Compound, Space group, Case, Theory, E_vac − E_CBM [eV]
Ba1 Mn1 P2 Se8, P-3, "(10-10) face, 15.8 Å slab", r2SCAN, 5.8
Cu2SiTe3, Fdd2, "(010) surface, 12.5 Å film", HSE06, 5.0
Bi2 Cs1 Rb1 S4, C2, "(100) face, 19.6 Å slab", HSE06, 2.7
orthorhombic Cd2SnO4, -, "(110) face, 9.7 Å slab", HISS, 4.2
As1 Fr1 Li2, Pmmn, "(010) face, 14.1 Å slab", HSE06, 1.9
Mg3 S2 Se1, Immm, "(010) face, 13.2 Å slab", TASK, 0.8
Al1 B2 N3, P63/mcm, "2D form, 2L", LDA, 2.3
Br3 Cs1 In1, R-3, "(10-10) face, 9.4 Å slab", PBEsol, 4.2
K2 Se3 Te1, P21/c, "(001) face, 12.5 Å slab", GAM, 3.3
Ba1 S3 Te1, Pnma, "(001) face, 22.0 Å slab", PBEsol, 3.0
Bi1 Cu1 Se3 Sr1, P21/m, "(010) face, 8.2 Å slab", PBEsol, 3.6
O7 P1 V3, -, "film with its surfaces parallel to the (11-20) planes, ca. 8 Å thick, in the ordered crystal's own setting, outermost V sites occupied by Ti", PBEsol, 5.5